{"compound": "TiMnCl6", "space_group": "R-3, No. 148", "method": "HSE06", "calculated band gap [eV]": 2.82}
{"compound": "Al9NiMoTa", "space_group": "R3, No. 146", "method": "PET-OMat-S (machine-learned potential)", "C44 [GPa]": 81.80, "Poisson's ratio (Hill)": 0.270, "longitudinal sound velocity vl (polycrystalline) [km s⁻¹]": 6.381, "transverse elastic wave velocity in the polycrystal [km s⁻¹]": 3.584, "elastic-constant Debye temperature TD [K]": 477.8}
{"compound": "Sn2HfS2Se4", "space_group": "Cm, No. 8", "system": "uniaxially strained by +2.4% along [010]", "method": "HSE06+D3", "calculated minimum direct band gap [eV]": 1.626, "strain energy [meV atom⁻¹]": 5.061, "uniaxial normal stress (compression negative) [GPa]": 2.466}
{"compound": "Pd3PtGe2", "space_group": "P-6m2, No. 187", "method": "N12", "calculated band gap [eV]": 0.00}
{"compound": "C12O12Ru4S4", "space_group": "I-43m, No. 217", "method": "HSE06", "calculated minimum direct band gap [eV]": 3.601}
{"compound": "SrO2", "space_group": "I4/mmm, No. 139", "system": "uniaxially strained by -1% along [100]", "method": "MACE-MPA-0 (machine-learned potential)", "strain energy [meV atom⁻¹]": 0.560, "uniaxial normal stress (compression negative) [GPa]": -1.196}
{"compound": "Zn2Co3", "space_group": "P4/mmm, No. 123", "method": "optPBE-vdW", "remark": "doubtful", "mean density of states in a window of roughly ±0.2 eV centred on EF [states/eV per atom]": 1.423, "DOS spin polarization near EF [%]": -76.13}
{"compound": "double perovskite WZnBa2O6", "method": "DD-RSH-CAM", "calculated band gap [eV]": 5.35}
{"compound": "RbNaTa2O6", "space_group": "Amm2", "system": "on the lattice of KNaTa2O6", "method": "PBEsol", "wavenumber of the lowest-lying optical phonon at the Brillouin zone centre (negative if imaginary) [cm⁻¹]": 46.93, "orientationally averaged electronic relative permittivity εr,∞": 5.523, "static refractive index n(0) averaged over directions": 2.350}
{"compound": "Fr2PdF6", "space_group": "Fm-3m", "method": "r2SCAN+SOC", "remark": "doubtful", "mh* (harmonic average over directions) [m_0]": 2.751}
{"compound": "MgO", "space_group": "Pm-3m", "system": "at 4 GPa", "method": "HSE06+BSE", "refractive index at 589 nm including excitonic effects": 1.948, "lab value": "MgO (Fm-3m) at ambient pressure: refractive index = 1.74 (mean index)"}
{"compound": "C2N4O4S3", "space_group": "C2/c, No. 15", "system": "pressurized to 3 GPa", "method": "optB88-vdW", "mh* (harmonic average over directions) [m_0]": 2.546}
{"compound": "CoMoTiHf", "space_group": "P4mm, No. 99", "method": "PBEsol+SOC", "remark": "doubtful", "total magnetic moment per atom [μB per atom]": 0.07}
{"compound": "chalcopyrite AlCuSe2", "system": "under biaxial strain of +1.5% in the (100) plane", "method": "optB86b-vdW+U", "conduction-band effective mass [m_0]": 0.13}
{"compound": "DyTi2InGa3", "space_group": "Fmm2", "method": "PBEsol", "a [Å]": 5.456, "unit-cell edge length b [Å]": 9.771, "lattice parameter c [Å]": 9.548, "D_calc [g/cm^3]": 7.597, "mean nearest-neighbour distance [Å]": 2.737, "shortest center-to-vertex distance in the Ti coordination polyhedron [Å]": 2.728}
{"compound": "LaIr2In9", "space_group": "P6/mmm", "method": "r2SCAN", "volume per atom [Å³/atom]": 24.0}